Calculated properties

Si2GeO6 (space group C222), (010) in-plane biaxial strain of +1%
functional: mBJ
effective mass of electrons: 0.62 m_e